First-principles data

monoclinic O7 P1 Sm3 (C2/m, #12), temperature: 300 by r²SCAN -> 4ph scattering rate Γ_4ph normalised by the total rate for heat-carrying modes at 300 K (BTE with r2SCAN force constants) 11.0 %, cutoff MFP giving half of the total lattice thermal conductivity at 300 K by the BTE with the r2SCAN meta-GGA 40.1 nm